DFT results

| Compound | Space group | System | Method | Remark | Classical barrier to hole trapping by the defect in charge state 0, from configuration-coordinate curves [eV] |
|---|---|---|---|---|---|
| monoclinic hafnium oxide | P2_1/c | H at an interstitial site neighboring H at an interstitial site, M_tot = 1 μ_B at q = +1, M_tot = 0 μ_B at q = 0, metastable state at q = +1 | HSE06 | one charge is never the lowest (negative U); one vibration describes it poorly; the host also self-traps holes; from an extrapolated curve; such barriers missed their lab check, and real ones can be far lower | 0.12 |